Simulation summary

We ran DFT-r2SCAN on CaSnGe in P3m1 and found that its mean Bader basin volume V_Bader of Ca is 15.5 Å³, its mean Bader basin volume V_Bader of Sn is 34.2 Å³ and its mean Bader basin volume V_Bader of Ge is 30.6 Å³. We ran DFT-r2SCAN on FeNiPt4 in Cmmm and found that its bulk modulus B is 243 GPa. When Au7Zn3Ga in C2/m is calculated with DFT-r2SCAN, the calculated bandgap energy is 0.00 eV. When CrZrTaO6 in P42nm is calculated with r2SCAN+U, the unsigned quadrupole coupling constant (QCC) of Zr is 30.0 MHz, the highest Zr NQR frequency is 8.85 MHz, the electric field gradient V_zz at Ta is -15.6 ×10²¹ V/m², the quadrupole asymmetry parameter for tantalum is 0.63, the unsigned quadrupole coupling constant (QCC) of Ta is 1196 MHz and the highest Ta NQR frequency is 246 MHz. When PdIn6Bi2 in P-62m is calculated with DFT-HSE06, the calculated bandgap energy is 0.00 eV. When Mg3InGa in P21/m is calculated with DFT-r2SCAN, the L* (CIELAB colour) is 94, the CIELAB a* is 0.00, the yellowness (b*) is -1 and the C* value in CIELAB color space is 1. We ran DFT-r2SCAN on MgFeAs in P4/nmm and found that its imaginary part of the interband dielectric function at 3 eV is 12 and its imaginary part of the interband dielectric function at 5 eV is 13. We ran r2SCAN shifted to the HSE06 gap on CuZnPdF6 in P-31c and found that its n_o(589 nm) is 1.67 and its refractive index n in the crystallographic c direction at λ = 589 nm is 1.66.